{"formula": "gaseous SiH", "case": "name: silylidyne radical", "xc": "binary-encounter-Bethe (BEB) theory on Hartree-Fock orbitals with an ωB97M-V threshold", "remark": "not checked against measurements", "position of the maximum in the electron ionisation cross-section [eV]": 46}